DFT results

| formula | space group | theory | result |
|---|---|---|---|
| BiInSe2S | Pnma | r2SCAN+rVV10 | calculated smallest direct band-gap energy E_g,dir 1.63 eV |
| SrBiO2I | Cmcm | DFT (PBE) | magnetic moment 0.00 μB per atom |
| BaYCuS3 | Cmcm | r2SCAN meta-GGA | density 4.61 g/cm^3; E_compound − E_competing phases -59 meV/atom; cohesive energy of the solid 5.14 eV atom⁻¹ |
| SmRh2In | Fm-3m | DFT (PBE) | shear modulus 40.7 GPa; elastic modulus (E) 110 GPa |
| Li2Lu4O7 | C2/c | r2SCAN meta-GGA | calculated smallest direct band-gap energy E_g,dir 4.65 eV |
| UMn4P2 | P42/mnm | r2SCAN+rVV10 | density 8.34 g/cm^3; E_compound − E_competing phases -23 meV/atom; cohesive energy of the solid 4.50 eV atom⁻¹; N(E_F) 0.76 per eV per atom |
| Cs2CdPdF6 | Fm-3m | r2SCAN+rVV10 | V/N 17.1 Å^3/atom |
| Li2BaSiO4 | I-42m | HSE06 hybrid DFT | calculated band gap E_g 6.38 eV |